formula & system & method & remark & A_iso(⁸⁹Y) [MHz] & A_dip(⁸⁹Y) (A∥ = A_iso + 2A_dip) [MHz] \\
\hline
bixbyite Y2O3 & N_O–N_O pair, charge -1, spin 1/2, about C2 symmetry, nucleus: Y with 2 N at 2.25 to 2.26 Å and 4 O at 2.30 to 2.35 Å, 2.25 Å from the atom with the most spin & HSE06 & this charge is never the stable one; the isotropic part lacks core polarization & 12.9 & 0.17 \\